Computed values

PET-MAD-S 1.6 (machine-learned potential) gives K2PtSi2 (P-3m1) a lowest optical phonon frequency at Γ (imaginary shown as negative) of 22.93 1/cm.
SevenNet-l3i5 (machine-learned potential) predicts that Y3CCl5 (P-62m) has a lowest optical phonon frequency at Γ (imaginary shown as negative) of -122.7 1/cm.
DFT (PBE) gives α-CTa2 a lowest optical phonon frequency at Γ (imaginary shown as negative) of 124.5 1/cm.
DFT (PBE) gives PdNiSi (F-43m) a lowest optical phonon frequency at Γ (imaginary shown as negative) of 205.1 1/cm.
rev-vdW-DF2 predicts that hexagonal BN (uniaxial strain ε = +1% along [1-100]) has a lowest optical phonon frequency at Γ (imaginary shown as negative) of 35.04 1/cm.
rigid-ion Morse (force field) predicts that Sr2ZrTiO6 (Amm2) (remark: doubtful) has a lowest optical phonon frequency at Γ (imaginary shown as negative) of -78.97 1/cm.
SevenNet-0+D3(BJ) (machine-learned potential) gives LaScO3 (P3m1) a lowest optical phonon frequency at Γ (imaginary shown as negative) of 123.0 1/cm.
SevenNet-l3i5 (machine-learned potential) gives BaCaMn2Bi4 (P4mm) (remark: not the ground state) a lowest optical phonon frequency at Γ (imaginary shown as negative) of -25.20 1/cm.
SevenNet-0 (machine-learned potential) gives Pb2HfSnO6 (P4/m) a lowest optical phonon frequency at Γ (imaginary shown as negative) of -73.43 1/cm.
EAM (force field) predicts that CuMg (Pm-3m) (strained +2.25% in shear between [001] and [110]) has a lowest optical phonon frequency at Γ (imaginary shown as negative) of 247.4 1/cm.
PBE+D3(BJ) predicts that CdCl2-type NiCl2 (-4.5% biaxial (0001) strain at constant perpendicular cell length) has a lowest optical phonon frequency at Γ (imaginary shown as negative) of 177.2 1/cm.
SevenNet-0 (machine-learned potential) predicts that PbB2GeO6 (R-3) has a lowest optical phonon frequency at Γ (imaginary shown as negative) of 83.90 1/cm.